Calculated properties

half-Heusler TiPtGe, neutral platinum-site vacancy, relative to the pure elements, supercell of 24 atoms by rVV10 => defect formation energy 3.09 eV
InGaSe$_{2}$ (P-3m1), 2D sheet, 3 ML by PBEsol+D3(BJ) (remark: doubtful) => ionization potential 5.33 eV
FePtNi$_{6}$ (P4/mmm) by GGA-PBE => lattice constant a 3.606 Å, lattice constant c 7.174 Å
ScAl3O6 (R3) by HSE03 => calculated widest gap near the Fermi level 6.814 eV, calculated gap between filled and empty levels 6.814 eV
ScInN$_{2}$ (I4$_{1}$/amd), (001) slab, thickness t = 9.1 Å by optB86b-vdW => ionization potential 3.98 eV
WMoSi$_{4}$ (Cmmm), (010) slab, thickness t = 11.7 Å by GGA-PBE => work function 4.47 eV
TaSi$_{2}$ (I4/mmm), (001) slab, thickness t = 8.2 Å by GGA-PBEsol => work function 4.20 eV [observed: TaSi2 (P6222): work function = 4.71 eV (298 K)]
TaWMoAs$_{2}$P (Cm) by LDA => energy of formation -0.43 eV per atom